Formula	Space group	System	Theory	Remark	Result
perovskite-structured SmScO3	-	space group Pnma, unstressed, pseudo-cubic axes ordered a ≤ b ≤ c, fixed-strain monodomain response at 0 K	PBEsol	-	lowest principal static permittivity 22.6; middle principal static permittivity 26.3; highest principal static permittivity 26.6
wurtzite GaN with Ca on 4.17% of the cation sites and Nb on 2.08% of the cation sites	-	stress-free, one quasi-random Ga45Ca2NbN48 cell, uniform polarization reversal through the layered hexagonal structure	PBEsol	the same calculation in r2SCAN+rVV10 missed its lab check; real films switch at far lower fields	intrinsic coercive field from the path's steepest slope (forward) 35.3 MV/cm; intrinsic coercive field from the path's steepest slope (backward) 35.5 MV/cm
an isolated pair of neutral Ti and Zr atoms	-	lowest electronic state found	scalar-relativistic r2SCAN	-	highest occupied orbital energy (0.25 Å apart) -4.26 eV; highest occupied orbital energy (0.3 Å apart) -4.69 eV; highest occupied orbital energy (0.35 Å apart) -4.99 eV; highest occupied orbital energy (0.4 Å apart) -4.66 eV; highest occupied orbital energy (0.45 Å apart) -4.83 eV; highest occupied orbital energy (0.5 Å apart) -4.83 eV
clean W(110)	-	etch step HF(g) → F (on 1 W) + H (on 2 W) (HF breaking its H-F bond), surface area of 1.13 nm² per cell	RPBE//r2SCAN+rVV10	not checked against measurements	adsorption energy before reaction (negative if bound) -0.01 eV; reaction energy (from the separated reactants to the product) -1.46 eV
amorphous In-Ga-Zn oxide (In:Ga:Zn = 1:1:4)	-	Zn atom (bonded to 4 O; 3.72 Å from the defect) at interstitial H (charge +1; as a hydroxyl; nearest metals Ga at 2.4 Å, Zn at 2.6 Å, In at 2.6 Å, Ga at 3.1 Å and Ga at 3.5 Å)	HSE06 on r2SCAN geometries	such values missed their lab check; a learned potential made the glass; the sign means little, as η is near 1	quadrupole coupling C_Q of ⁶⁷Zn -23.0 MHz
amorphous In-Zn oxide (In:Zn = 1:1)	-	O atom (bonded to 3 In; to 2 In and 1 Zn without the defect; 1.68 Å from the defect) at an O vacancy (charge +2; the missing O was bonded to 4 In; nearest metals In at 2.1 Å, In at 2.3 Å, In at 2.3 Å, In at 2.6 Å and Zn at 3.0 Å)	HSE06 on r2SCAN geometries	such values missed their lab check; a learned potential made the glass	quadrupole coupling C_Q of ¹⁷O -4.49 MHz
tetragonal TiSrO3	-	Cu substitutional on Ti (Cu_Ti), charge -1, spin 1, about C1 symmetry, nucleus: O with 2 Ti at 1.97 Å and 2 Sr at 2.67 to 2.73 Å, 5.84 Å from the atom with the most spin	PBEsol on HSE06 geometries	some of the distortion may be the host's own	isotropic ¹⁷O hyperfine coupling a -2.76 MHz; axial ¹⁷O hyperfine coupling b (A∥ = a + 2b) -1.10 MHz; quadrupole coupling eQVzz/h of ¹⁷O -0.94 MHz; net spin on the atom (in its Voronoi cell) 0.013 electrons
zinc blende SiGe	F-43m	interstitial Fe (Fe_i), ordered alloy, ground-state structure in each charge state	HSE06	not checked against measurements	lowest principal value of the elastic dipole (positive if it expands the crystal) (charge +1, Fermi level at the valence band top) 3.5 eV; middle principal value of the elastic dipole (positive if it expands the crystal) (charge +1, Fermi level at the valence band top) 3.5 eV; highest principal value of the elastic dipole (positive if it expands the crystal) (charge +1, Fermi level at the valence band top) 4.7 eV
hydrogen-containing amorphous carbon (36 at.% H, cell formula C96H54)	-	one H2O molecule, lowest-energy solute site in one amorphous cell, centred 2.38 Å from the nearest atom of the solute-free host, minimum solute–host separation r(H–H) = 2.19 Å	PBE0-D3(BJ) on r2SCAN+rVV10 geometries	not checked against measurements; the glass is a bond-switching model; for the intact gas, which may also react with the glass	solution energy (from the free gas, negative if bound) -0.47 eV
clean Ru(0001)	-	tetrakis(dimethylamido)hafnium adsorbed on a full inhibitor layer of ethanol (bound by EtOH → C2H5O* + ½ H2; 5.7 per nm²), A = 1.57 nm² per cell	transition-state theory on optB88-vdW//r2SCAN+rVV10	not checked against measurements; with estimated vibrations	log10 of the rate constant of molecular desorption in s⁻¹ (150 °C) 10.6; log10 of the rate constant of molecular desorption in s⁻¹ (250 °C) 12.3
zinc blende InP	-	interstitial H (H_i), q = +1, n_def = 1 × 10²⁰ cm⁻³, no scattering by free carriers	PBEsol (partly with r2SCAN force constants) + T-matrix and Boltzmann transport	the same calculation in r2SCAN missed its lab check on dopants that give free carriers; the defect's scattering is probably a little low; rough, as an atom is too loosely held to be harmonic	mean phonon-defect scattering rate (0.5 THz) 0.55 ns⁻¹; mean phonon-defect scattering rate (1 THz) 71 ns⁻¹; mean phonon-defect scattering rate (1.5 THz) 48 ns⁻¹; mean phonon-defect scattering rate (2 THz) 39 ns⁻¹; mean phonon-defect scattering rate (3 THz) 9.3 ns⁻¹
near-surface diffusion of N away from the bulk in Al/Sc-terminated Al3Sc(111)	-	N coverage 4.6 atoms/nm² (4 per cell), most weakly bound atom moving from its most stable subsurface site (depth ≤ 2.15 Å) to its most stable surface site, the rest staying adsorbed	RPBE + harmonic transition-state theory on rescaled rev-vdW-DF2 geometries and vibrations	not checked against measurements	log10 of the rate constant in s⁻¹ (200 °C) 6.0; log10 of the rate constant in s⁻¹ (300 °C) 7.3; log10 of the rate constant in s⁻¹ (400 °C) 8.1